Computed values

Crystal; Space group; Theory; Remark; Total (electronic + ionic) dielectric constant; lab value
Li3PS4; I-42m; r²SCAN; -; 6.6; -
Be3SSe2TeZn; Cm; GGA-PBE; -; 9.0; -
CaH3Li; Pm-3m; DFT-LDA; doubtful; 20.7; -
Y3LuO6; Cm; r²SCAN; -; 19.2; -
CrVO4-type InO4P; -; GGA-PBEsol; -; 9.1; -
Al3SbP2; Cc; GGA-PBE; doubtful; 11.8; -
Cl6KPtRb; F-43m; GGA-PBEsol; -; 7.7; -
SeZn; -; GGA-PBEsol; doubtful; 10.3; static permittivity = 9.12 (sphalerite, single crystal, free (constant stress))
GaAlN2; R-3m; GGA-PBEsol; -; 30.1; -
GeN8Si3Zr2; Pm; GGA-PBEsol; -; 13.4; -
IOY; P4/nmm; PBE+D3(BJ); -; 12.9; -
MgO2Sn; P21/m; GGA-PBE; -; 10.1; -